## CaSrNb2O6 (P4/mmm, tetragonal)
PBE results
remark: doubtful
average DOS within approximately ±0.2 eV of the Fermi level: 0.255 states/eV per atom

## TiTaSiGe (Pmmm, orthorhombic), (010) biaxial strain, ε = -1%
WC results
V/N: 15.4 Å³/atom